## praseodymium neodymium telluride (PrNdTe2) [P-3m1]
r²SCAN+rVV10 results
G: 29 GPa
modulus of elasticity in tension: 75 GPa